Simulation summary

When Mg2HfZrO6 (P4/mmm) is calculated with PBE (remark: doubtful), the directionally averaged hole effective mass (harmonic mean) is 1.606 m_0.

We ran r²SCAN on Sc3BN4 (Pm) (at 9 GPa) and found that its directionally averaged hole effective mass (harmonic mean) is 1.078 m_0.

We ran PBE on CdZnS2 (P3m1) (-2.4% biaxial strain in the (10-10) plane) and found that its directionally averaged hole effective mass (harmonic mean) is 0.488 m_0, its strain energy Es is 8.871 meV atom⁻¹ and its mean biaxial stress (tension positive) is -2.439 GPa.

We ran r²SCAN on Sn2HfZrO6 (P4mm) and found that its directionally averaged hole effective mass (harmonic mean) is 0.543 m_0.

When Sn2SbNbO6 (Amm2) is calculated with PBE, the directionally averaged hole effective mass (harmonic mean) is 0.577 m_0.

When InGaCdO4 (R3m) (+6.75% shear strain between [1-100] and [11-20]) is calculated with PBE (remark: doubtful), the directionally averaged hole effective mass (harmonic mean) is 0.897 m_0.

We ran PW91 on Hg2Mg3S4Se (R3m) (biaxial ε∥ = +2%, (0001) plane) and found that its directionally averaged hole effective mass (harmonic mean) is 0.246 m_0, its strain energy Es is 5.559 meV atom⁻¹ and its mean biaxial stress (tension positive) is 1.703 GPa.

We ran GFN1-xTB (tight binding) on SnSi4C5 (I-4) and found that its directionally averaged hole effective mass (harmonic mean) is 0.777 m_0.